Simulation summary

Q: What does GGA-PBEsol give for Zr3HfO8 (Amm2) ((001) biaxial strain, ε = +0.75%)?
A: The strain energy E_s is 2.161 meV/atom and the mean in-plane stress (negative in compression) is 4.401 GPa.

Task: estimate the PET-OMAD-S (machine-learned potential) result for In2PAs (P-4m2) ((001) biaxial strain, ε = +2%).
Answer: strain energy E_s 4.841 meV/atom and mean in-plane stress (negative in compression) 1.433 GPa

Q: What does PET-OMat-S (machine-learned potential) give for neodymium cuprate (I4/mmm) (+3% [100] uniaxial strain)?
A: The strain energy E_s is 5.400 meV/atom and the uniaxial tensile stress (negative in compression) is 4.234 GPa.

Q: What does GGA-PBEsol give for Rb2KAsF6 (Fm-3m) (+0.75% [001]/[110] shear strain)?
A: The strain energy E_s is 0.012 meV/atom and the shear stress is 0.022 GPa.

Q: What does SevenNet-0 (machine-learned potential) give for PdNiGeSi (Pm) (+4.5% biaxial strain in the (001) plane) (remark: doubtful: it relaxed to a cell whose proportions differ from the given one's by over 8%)?
A: The strain energy E_s is 19.40 meV/atom and the mean in-plane stress (negative in compression) is 4.545 GPa.

Q: What does MACE-MPA-0 (machine-learned potential) give for PdRuSi (P-62m) ((0001) biaxial strain, ε = +2%)?
A: The strain energy E_s is 3.830 meV/atom and the mean in-plane stress (negative in compression) is 1.909 GPa.

Task: estimate the MACE-MPA-0 (machine-learned potential) result for Co4SiGe3 (R3) ((0001) biaxial strain, ε = +2%).
Answer: strain energy E_s 10.04 meV/atom and mean in-plane stress (negative in compression) 6.460 GPa

Task: estimate the MACE-MPA-0 (machine-learned potential) result for zirconium diphosphide (Pnma) (uniaxially strained by -1.5% along [010], zero transverse strain).
Answer: strain energy E_s 2.688 meV/atom and uniaxial tensile stress (negative in compression) -3.579 GPa

Q: What does GGA-PBEsol give for B-type scandia (C2/m) (+3% [001] uniaxial strain)?
A: The strain energy E_s is 8.623 meV/atom and the uniaxial tensile stress (negative in compression) is 8.466 GPa.

Task: estimate the PET-MAD-S 1.6 (machine-learned potential) result for GaAl3B2P6 (Cm) (-4.5% biaxial strain parallel to (100), zero out-of-plane strain).
Answer: strain energy E_s 55.05 meV/atom and mean in-plane stress (negative in compression) -12.34 GPa

Task: estimate the r²SCAN result for bronze-phase titania (uniaxially strained by -3% along [010], zero transverse strain).
Answer: strain energy E_s 12.74 meV/atom and uniaxial tensile stress (negative in compression) -11.14 GPa

Task: estimate the Stillinger-Weber (force field) result for Hg4Zn4S7Se (P3m1) (-4.5% [0001] uniaxial strain).
Answer: strain energy E_s 12.95 meV/atom and uniaxial tensile stress (negative in compression) -3.787 GPa

Q: What does LDA give for chalcopyrite silver thiogallate (+2% biaxial strain parallel to (001), zero out-of-plane strain) (remark: doubtful)?
A: The strain energy E_s is 8.147 meV/atom.

Q: What does Stillinger-Weber (force field) give for CdHgSe2 (P3m1) ((0001) biaxial strain, ε = -1%)?
A: The strain energy E_s is 1.822 meV/atom and the mean in-plane stress (negative in compression) is -0.980 GPa.

Q: What does GGA-PBE give for Sn3Ge5 (Pm) (+1.5% [100]/[010] shear strain)?
A: The strain energy E_s is 0.531 meV/atom and the shear stress is 0.436 GPa.

Task: estimate the GGA-PBE result for Ta2O5 (Cmmm) (+2% uniaxial strain along [010]).
Answer: strain energy E_s 4.152 meV/atom and uniaxial tensile stress (negative in compression) 4.784 GPa